First-principles data

LaMn2Ni3 (space group P6/mmm) by DFT-r2SCAN → absorption cross section per unit volume of a small sphere in water from 400 to 700 nm 15 μm²/μm³, absorption cross section per unit volume of a small sphere in water from 700 to 1350 nm 4.8 μm²/μm³
Ir4RhV (space group Cmmm) by DFT-r2SCAN → G 211 GPa, modulus of elasticity 525 GPa, Poisson ratio (ν) 0.24, theoretical density 18.4 g/cm3, bulk modulus of elasticity 340 GPa, AU 0.29
P11I3 (space group Cm) by r²SCAN+rVV10 → occupation n_3p per P atom 3.3, occupation n_5p per I atom 5.0, normalized first moment of the occupied I 5p projected density of states about the VBM -2.51 eV
PtYP (space group P63/mmc) by DFT-r2SCAN → average Bader volume per Y atom 14.4 Å3, average Bader volume per Pt atom 23.3 Å3, average Bader volume per P atom 19.3 Å3